{"compound": "O vacancy complexed with NH near the o-Hf₀.₅Zr₀.₅O₂(100)/a-Al₂O₃ heterointerface", "system": "0.0 Å into the a-Al₂O₃ from interface 1", "method": "r2SCAN", "remark": "one site in one model; the glass itself may hold the carrier; the passivant doesn't stay bonded at the defect; the same calculation in HSE06 missed its lab check", "Et − EV (+4/+3, o-Hf₀.₅Zr₀.₅O₂) [eV]": 0.58, "Et − EV (+3/+2, o-Hf₀.₅Zr₀.₅O₂) [eV]": 0.94}